Calculated properties

HISS+SOC gives Hf$_{3}$PtS$_{3}$Se$_{5}$ (#156) a calculated minimum direct energy gap of 1.813 eV.